Computed values

Crystal & Symmetry & Method & Polycrystalline transverse sound velocity [km s⁻¹] & Debye characteristic temperature from elastic data [K] \\
\hline
InGa3S4Te2 & P1 & PET-OMat-S (machine-learned potential) & 1.977 & 213.9 \\
WMoIrNi & Pmmm & GGA-PBEsol & 3.055 & 423.5 \\
InGaV2O8 & C2/m & PET-OMAD-S (machine-learned potential) & 3.266 & 465.7 \\
W$_2$NbMo & P$\bar{1}$ & SevenNet-l3i5 (machine-learned potential) & 2.136 & 282.2 \\
HfZr3O8 & P2/m & GAM & 3.953 & 557.3 \\
Cs$_4$MoWO$_4$S$_4$ & C2 & SevenNet-l3i5 (machine-learned potential) & 1.049 & 109.5 \\
LuTaO$_4$ & Cmc2$_1$ & HSE & 2.808 & 393.7 \\
Mg$_5$ZnTe$_6$ & P31m & PET-OMat-S+D3(BJ) (machine-learned potential) & 1.717 & 180.8 \\
PtZnAu$_2$ & I4/mmm & GGA-PBEsol & 1.587 & 213.1 \\
Cs$_4$Cd$_2$Se$_3$S & Cm & GGA-PBEsol & 1.178 & 119.0 \\
Cu$_3$AgBr$_4$ & P$\bar{4}$3m & PET-OMat-S (machine-learned potential) & 1.312 & 151.2 \\
MgZnCd$_3$Te$_5$ & P1 & PET-OMat-S (machine-learned potential) & 1.683 & 172.4 \\